Calculated properties

According to r2SCAN meta-GGA, the palladium sulfide Pd4S in #114 has a mean Bader basin volume (Pd) of 15.4 Å³ and a mean Bader basin volume (S) of 12.7 Å³.

At the r2SCAN meta-GGA level, intermetallic Ti2Ga3Al4 in #12 shows a mean Bader basin volume (Ti) of 11.7 Å³, a mean Bader basin volume (Ga) of 19.1 Å³ and a mean Bader basin volume (Al) of 15.3 Å³.

At the r2SCAN+U level, the lithium vanadium fluoride LiVF3 in #161 shows a mean Bader basin volume (Li) of 3.0 Å³, a mean Bader basin volume (V) of 10.3 Å³ and a mean Bader basin volume (F) of 13.7 Å³.

According to r2SCAN+rVV10, TaIrS4 in Pmn21 has a mean Bader basin volume (Ir) of 15.0 Å³, a mean Bader basin volume (Ta) of 11.5 Å³ and a mean Bader basin volume (S) of 22.4 Å³.